Computed values

| Compound | Space group | Method | Result |
|---|---|---|---|
| GdSiO | R-3m, rhombohedral | r2SCAN shifted to the HSE06 gap | n_⊥c (λ = 589 nm) 3.80; n (E ∥ c, λ = 589 nm) 3.02 |
| TaOAt2 | C2/m, monoclinic | r2SCAN+rVV10 shifted to the HSE06 gap | 589 nm index of refraction with vibration direction approximately normal to (100) 2.85; index of refraction for b-polarized light (589 nm) 3.19; refractive index at 589 nm at 3° to the c axis 3.37 |
| LiCaUS4 | Imma, orthorhombic | r2SCAN+rVV10 shifted to the HSE06 gap | refractive index for 589 nm light polarised parallel to the a-axis 2.21; index of refraction for b-polarized light (589 nm) 2.44; n (E ∥ c, λ = 589 nm) 2.46 |
| Sr4N2ClF | R-3m, rhombohedral | r2SCAN shifted to the HSE06 gap | n_⊥c (λ = 589 nm) 2.18; n (E ∥ c, λ = 589 nm) 2.19 |